Compound	Space group	Theory	Mean electron effective mass [m_e]
CaSbSe₃	No. 148	r2SCAN+D3(BJ)	0.66
C8H6Cl2N2	Pca21	HSE06+D3	2.16